Simulation summary

At the r²SCAN level, silicon at a substitutional nitrogen site at the extrinsic stacking fault on the (0001) plane in GaN (P6$_3$mc) (charge state -1) shows a nearest-neighbor distance of Si on the site nearest the fault plane of 2.189 Å and a Si nearest-neighbour distance far from the fault plane of 2.19 Å.